Calculated properties

Calculations on BiCaO2Cl (space group #99) with r2SCAN+rVV10 yield a formation energy of -2.20 eV per atom.
Calculations on VMgHO2 (space group #123) with r2SCAN yield a largest atom-resolved magnetic moment of 1.10 μB, a saturation magnetisation μ_0M_s of 0.00 T and a ferromagnetic stabilization energy relative to the lowest competing magnetic order of -165 meV per magnetic atom.
With r2SCAN+rVV10, we obtain for laurionite-type PbOHI a formation energy of -1.07 eV per atom.
Calculations on NiMnO2(OH) (space group Cmc21) with r2SCAN+U yield a net spin moment of 0.00 μB per atom.
With HSE06 under pressure (with r2SCAN's cells and pressures), we obtain for AlNa3As2 (space group #72) a HSE06 hydrostatic gap deformation potential ∂Eg/∂ln V of -4.20 eV and a dE_g/d ln V of the lowest direct gap (HSE06) of -3.86 eV.
With PBE, we obtain for NbNaO3 (space group #167) a net spin moment of 0.00 μB per atom.
Calculations on LiAgF4 (space group P21/c) with r2SCAN+rVV10 yield a volume per atom of 12.0 Å³ per atom.
With PBE, we obtain for PbPd2O4 (space group I41/a) a bulk modulus B0 of 100 GPa.
Calculations on CuMnS2 (space group I-42d) with r2SCAN yield a net spin moment of 1.00 μB per atom.
With HSE06, we obtain for CdSO4 (space group #63) a calculated bandgap of 5.03 eV.
With r2SCAN, we obtain for Na3B5O9 (space group #1) a volume per atom of 10.3 Å³ per atom.
Calculations on SiB4N5 (space group #5) with PBE yield a calculated smallest valence-to-conduction band separation at the same k-point of 3.84 eV.
With r2SCAN, we obtain for Mo4InS8 (space group #216) a volume per atom of 18.9 Å³ per atom.
Calculations on GaMoI2Br4 (space group Pmma) with r2SCAN+U+rVV10 yield a volume per atom of 32.2 Å³ per atom.
Calculations on AlY2Ge2 (space group #71) with r2SCAN, with faces that a learned potential relaxed and DFT didn't yield a nanoparticle formation energy ΔEf at a size of 5 nm, using slab models relaxed only with a machine-learned interatomic potential of -0.601 eV per atom.
Calculations on Be11Ni6Sc2 (space group #166) with r2SCAN yield a crystal density of 4.68 g/cm3, an energy of cohesion of 4.39 eV per atom and a density of states at the Fermi level of 0.459 per eV per atom.